{"compound": "outward C diffusion at the (0001) facet of ferromagnetic Co", "system": "2.1 C atoms/nm², from the lowest-energy site at a depth of 2.15–4.3 Å to the lowest-energy site within 2.15 Å below the surface", "method": "RPBE on rescaled rev-vdW-DF2 geometries", "remark": "the same calculation in rev-vdW-DF2 missed its lab check; a lower route may have been missed", "overall activation barrier Ea (not ZPE-corrected) [eV]": 1.75}
{"compound": "(001) face of bare monoclinic HfO2", "system": "ordered monolayer of the carboxylic acid C12H22O2 (R-COOH → RCOO* + H*, R = undec-10-enyl, H* on a surface anion)", "method": "r2SCAN+rVV10 on rev-vdW-DF2 geometries", "remark": "not checked against measurements; the surface may rebuild to a lower form; a small difference, which magnifies errors; at one density or more, includes a rearrangement of the surface", "reaction energy per additional molecule as coverage goes from 2.53 to 3.79 nm⁻² (negative if favourable) [eV]": -3.2}
{"compound": "single-layer AgSbP2S6 with the CuInP2S6 structure", "system": "geometry optimization started from a polar phase", "method": "r2SCAN+rVV10", "remark": "not checked against measurements; it has no polar well", "shortest Ag–S bond length for 6-coordinate Ag [angstrom]": 2.77, "longest Ag-S distance for 6-coordinate Ag [angstrom]": 2.78, "Sb–S distance, CN(Sb) = 6 [angstrom]": 2.78}
{"compound": "alpha-Al2O3", "space_group": "R-3c", "system": "C on O's site next to Mg on Al's site, charge 0, spin 1/2, about C1 symmetry, nucleus: Al with 6 O at 1.83 to 1.98 Å, 2.88 Å from the atom with the most spin", "method": "DD-PBE0 on HSE06 geometries", "remark": "the isotropic part lacks core polarization", "isotropic ²⁷Al HFCC [MHz]": 18.2, "²⁷Al dipolar hyperfine coupling b (A∥ = a_iso + 2b) [MHz]": 1.65}